Q: What does r2SCAN give for CaZn$_2$Al$_2$ in I4/mmm, no. 139?
A: The phonon contribution to the basal-plane electrical resistivity at 300 K is 7.876 μΩ·cm, the c-axis electron-phonon resistivity at 300 K is 10.44 μΩ·cm, the electron-phonon mass enhancement parameter λ is 0.321 and the electron MFP at 300 K is 14.50 nm.

Q: What does r2SCAN give for ZrTi$_2$VGe$_2$ in P4mm, no. 99?
A: The phonon contribution to the basal-plane electrical resistivity at 300 K is 40.44 μΩ·cm, the c-axis electron-phonon resistivity at 300 K is 117.9 μΩ·cm, the electron-phonon mass enhancement parameter λ is 0.526 and the electron MFP at 300 K is 2.484 nm.

Q: What does PBEsol give for γ-TiAl in P4/mmm?
A: The phonon contribution to the basal-plane electrical resistivity at 300 K is 16.32 μΩ·cm, the c-axis electron-phonon resistivity at 300 K is 29.68 μΩ·cm, the electron-phonon mass enhancement parameter λ is 0.426 and the electron MFP at 300 K is 5.170 nm.
Experiment gives TiAl (phase not stated) a resistivity of 48.5 μΩ cm (fused sample).

Q: What does PBEsol give for CaY$_3$ in P-6m2, no. 187 (remark: doubtful)?
A: The phonon contribution to the basal-plane electrical resistivity at 300 K is 146.8 μΩ·cm, the c-axis electron-phonon resistivity at 300 K is 158.2 μΩ·cm, the electron-phonon mass enhancement parameter λ is 0.584 and the electron MFP at 300 K is 1.552 nm.